Calculated properties

## monoclinic WHfN (space group Cm)
r2SCAN results
average nearest-neighbor distance at the 3-coordinate Hf site: 2.187 Å